| formula | system | method | remark | thermodynamic energy threshold E$_{thr}$ at 0 K [eV] |
|---|---|---|---|---|
| gas-phase dissociative ionization e⁻ + Rh(iPr-amd)(CO)2 → Rh(iPr-amd)(CO)⁺ + CO + 2 e⁻ | iPr-amd: N,N'-diisopropylacetamidinato | B2GP-PLYP-D3(BJ)//ωB97X-D3(BJ) | not checked against measurements | 9.28 |